When Li3Fe5O8 (P21/m) is calculated with r2SCAN+U, the shear modulus G is 76 GPa and the E-modulus is 192 GPa. When MgIn4SnTe4I3Br (P3m1) is calculated with r2SCAN, the E_f is -0.7 eV atom⁻¹. When CaYNi4 (F-43m) (compare: mixture) is calculated with LDA, the V0 (LDA) is 14.09 Å³ per atom, the E_f (LDA) is -0.357 eV atom⁻¹ and the LDA max. site moment is 0.00 Bohr magnetons. When ScGe (P63/mmc) is calculated with PBEsol, the atomic volume is 20 Å³ per atom. When WP6O9 (P63/mmc) is calculated with r2SCAN, the shear modulus G is 92 GPa and the E-modulus is 225 GPa. When alpha-NaVO3 (C2/c) is calculated with PBEsol, the incompressibility is 33 GPa. When ReAg63Al8 (I4/mmm) is calculated with r2SCAN, the atomic volume is 17 Å³ per atom. We ran r2SCAN+rVV10 on the (011) BaAl2Te4 surface (P2/m) and found that its specific surface energy is 0.4 J m-2. When Hf5Ge4 (Pnma) is calculated with r2SCAN, the D_calc is 11.74 g cm⁻³, the energy relative to competing phases is -35 meV atom⁻¹, the E_coh is 6.02 eV atom⁻¹ and the DOS at EF is 0.36 per eV per atom. We ran r2SCAN on RbBaZrNbO6 (R-3m) and found that its static permittivity εs in the screened Coulomb potential of a point charge is 158.2. We ran r2SCAN+rVV10 on the (10-1) Rh3Bi4 surface (C2/m) (remark: perhaps lowered by a distortion) and found that its specific surface energy is 0.9 J m-2. When Tl2VO4(AsO4) (Amm2) is calculated with HSE06, the calculated smallest direct gap is 2.94 eV. When BiZnReO6 (P21212) is calculated with r2SCAN, the atomic volume is 14 Å³ per atom. We ran r2SCAN on BaW4Al2B4 (I-42m) and found that its D_calc is 8.55 g cm⁻³, its E_coh is 6.22 eV atom⁻¹ and its DOS at EF is 0.474 per eV per atom. When As4S4 (C2/c) is calculated with a fit to the RPA's screening (on r2SCAN's bands), the range-separation parameter μ is 1.22 Å⁻¹. When BaLuHO2 (P3221) is calculated with DD-RSH-CAM with spin-orbit coupling, the calculated bandgap difference (lowest direct − fundamental, DD-RSH-CAM) is 0.16 eV.